Task: estimate the WC result for SiGe (space group Pmma) (remark: doubtful: it includes the strain energy of another functional's geometry).
Answer: relative energy E_rel (reference: P4322 ordering) -0.043 meV/atom